Calculated properties

With HISS, we obtain for In$_3$P$_2$Sb [I4/mmm, #139] a volume of 22.9 Å³/atom.
Calculations on Ge$_5$Se$_7$ [C2/m, #12] (+1% uniaxial strain along [100]) with DFT (r2SCAN) yield a volume of 24.4 Å³/atom.